Cu (No. 225), Si solute atom at the (100) surface, surface: vicinal (9 1̄ 1), unreconstructed, step direction: [011], terrace width: 11.4 Å, line density: 1 Si per 7.6 Å of step, site: step edge, substituting Cu / PBEsol / height above the unrelaxed step edge: -0.17 Å / offset from the unrelaxed step edge towards the lower terrace: -0.05 Å / shortest Si-Cu distance: 2.41 Å
Mo (Im-3m), adsorbed atomic H on the (110) surface, unreconstructed, with the step along [1-11], on the vicinal (5 4 -1) surface with terraces 11.5 Å wide, one H per 8.1 Å of step, with H at the step, bonded to 2 Mo of the step's edge and 1 Mo of the terrace / PBEsol / height above the unrelaxed step edge: 1.03 Å / offset from the unrelaxed step edge towards the lower terrace: -0.85 Å / shortest H-Mo distance: 1.92 Å
Ru (No. 194), Ag solute atom at the (0001) surface, (011̄9) vicinal slab, no reconstruction, alternating A/B steps, avg. terrace width 10.5 Å, step type: B (close-packed, triangular microfacet), 1 Ag per 8.1 Å of step, site: step-edge Ru (substitutional) / PBEsol / height above the unrelaxed step edge: 0.18 Å / offset from the unrelaxed step edge towards the lower terrace: 0.07 Å / shortest Ag-Ru distance: 2.78 Å